Computed values

formula  case  functional  remark  ferroelectric switching barrier [meV per formula unit]  ΔE between final and initial polarization states, E_final − E_initial, with dopants kept on their original sites [meV per formula unit]  P_s along c (ΔP/2) [μC cm⁻²]
wz-AlN:Mg,Zr with 16.7% Mg and 16.7% Zr as percentages of all cation sites  (0001) film at +2% biaxial strain, one quasi-random Al32Mg8Zr8N48 cell, uniform polarization reversal through the layered hexagonal structure  r2SCAN+rVV10  not checked against measurements  140.2  -6.0  101.7